Calculations on KNa<sub>2</sub>PO<sub>4</sub> in I-42m with MACE-MPA-0 (machine-learned potential) yield a lowest optical phonon frequency at Γ (imaginary shown as negative) of 95.31 cm^-1.
With r2SCAN, we obtain for BiTl<sub>2</sub>Ag<sub>3</sub>O<sub>6</sub> in C2/m (+1.6% biaxial strain parallel to (100), zero out-of-plane strain) a lowest optical phonon frequency at Γ (imaginary shown as negative) of 19.79 cm^-1.
With PBEsol, we obtain for LaTe<sub>2</sub> in P2<sub>1</sub>/c a lowest optical phonon frequency at Γ (imaginary shown as negative) of 22.67 cm^-1.
With r2SCAN, we obtain for hexagonal β-CuCNS a lowest optical phonon frequency at Γ (imaginary shown as negative) of 26.52 cm^-1, an average ε<sub>∞</sub> of 4.587, a mean long-wavelength refractive index of 2.142 and a refractive index difference n<sub>e</sub> − n<sub>o</sub> of 0.562.